Computed values

Calculations on the yttrium(III) selenide (0 0 1) surface [Fddd, #70] (18.1 Å thick) with LDA yield an ionization energy of 5.36 eV.
Calculations on scheelite lutetium niobate with r2SCAN (remark: doubtful) yield an effective mass of electrons of 2.30 m0.
With MS0, we obtain for a neutral Nb vacancy (next to 5 Ge and 5 Pt) in NbPtGe [P21/m] (36-atom cell, from the pure elements) (remark: doubtful: it includes the strain energy of another functional's geometry) a ΔEf of 1.10 eV.
Calculations on Cs2KRhCl6 [Fm-3m, #225] with LDA yield an effective mass of electrons of 0.83 m0.